Simulation summary

| Crystal | Symmetry | System | Method | Remark | Result |
|---|---|---|---|---|---|
| MgZn3Se4 | P-43m | Se-site C, ordered phase of the alloy | DFT-r2SCAN | - | Bader charge of the C atom (defect charge +3) -0.68 e; Bader charge of the C atom (defect charge +1) -1.10 e; Bader charge of the C atom (defect charge 0) -1.19 e; Bader charge of the C atom (defect charge -1) -1.39 e; Bader charge of the C atom (defect charge -2) -1.67 e |
| Dy2O3 | Ia-3 | C on Dy's site, on the 24d site with 6 O neighbours at a mean 2.28 Å | DFT-r2SCAN | - | Bader charge of the C atom (defect charge -3) -0.15 e |
| interstitial carbon in a monoclinic HfO2(010) stack between TiN(001) electrodes, enriched by 3.7 O per nm² | - | defect density = 9.4×10¹³ cm⁻², located in the electrode's outer plane at interface 1 | DFT-HSE06 | one site in one model | Bader charge of the C atom -0.71 e |